| Compound | Space group | System | Method | Remark | Result |
|---|---|---|---|---|---|
| PtCoNi2Si2 | P4mm | on the lattice of PtPdNi2Si2 | PBEsol | - | calculated energy gap 0.00 eV |
| trigonal Au2SnInSb | No. 156 | - | PBEsol | - | lowest zone-center optical phonon frequency (negative if imaginary) 49.46 cm⁻¹; phonon-limited in-plane resistivity ρab at 300 K 24.14 micro-ohm cm; e-ph resistivity at 300 K (I ∥ c) 23.68 micro-ohm cm; electron-phonon coupling constant λ 1.153; electronic mean free path at T = 300 K 4.643 nm |
| rhombohedral BiSb3Se2Te4 | No. 160 | - | r2SCAN+D3(BJ) | - | unit-cell parameter a 4.224 angstrom; lattice parameter c 60.93 angstrom; calculated density 6.576 g/cm^3; average nearest-neighbor distance 2.997 angstrom |
| triclinic AuOCl | No. 2 | - | r2SCAN+D3(BJ) | - | formation enthalpy -0.11 eV per atom |
| tetragonal LuNi2Si2 | No. 139 | +2% [100] uniaxial strain | r2SCAN+rVV10 | - | atomic volume 14.3 Å^3/atom |
| tetragonal PdNiGe | No. 129 | - | AM05 | - | atomic volume 13.3 Å^3/atom |
| tetragonal MoAuZn | No. 99 | - | PBEsol | - | K0 181 GPa |
| orthorhombic Ga2NSb | No. 26 | -2.4% [100] uniaxial strain | r2SCAN | - | DOS within ~0.2 eV of EF 0.209 states/eV per atom; E(ε) − E(0) 3.212 meV/atom; uniaxial tensile stress (negative in compression) -2.155 GPa |
| tetragonal RbInS2 | No. 140 | lattice parameters set to KInS2 values | CAM-B3LYP | - | calculated energy gap 6.06 eV |
| tetragonal CoMn8 | No. 139 | - | PBEsol | not the ground state; doubtful | DOS within ~0.2 eV of EF 1.570 states/eV per atom; G_VRH 139.8 GPa; Young's modulus E in the Hill approximation 364.7 GPa; elastic stiffness c11 530.3 GPa; elastic stiffness c12 146.7 GPa; elastic stiffness c13 253.1 GPa |
| orthorhombic WRh | No. 51 | - | r2SCAN | - | formation enthalpy -0.14 eV per atom |
| Ir2CuAl4 | R-3m | +0.75% shear strain between [1-100] and [11-20] | PET-OMAD-S (machine-learned potential) | - | E(ε) − E(0) 0.176 meV/atom; shearing stress 0.519 GPa |
| orthorhombic Sc2ZrMg | No. 25 | - | PBEsol | - | lowest zone-center optical phonon frequency (negative if imaginary) 100.7 cm⁻¹; electron-phonon coupling constant λ 0.583; electronic mean free path at T = 300 K 2.051 nm |
| orthorhombic Ba3Y | No. 65 | - | HSE06 | without LO-TO splitting | highest optical phonon frequency at Γ 100 cm⁻¹ |
| tetragonal Sc2PN | No. 123 | at 3 GPa | HSE12 | - | DOS within ~0.2 eV of EF 0.029 states/eV per atom |
| tetragonal K2RuClBr5 | No. 107 | - | vdW-DF2 | - | net magnetic moment μ 0.22 μB/atom |